DFT results

Q: What does PBEsol give for Al6P5As [C222] (at 1 GPa) (remark: without LO-TO splitting)?
A: The top zone-centre optical mode is 447 cm-1.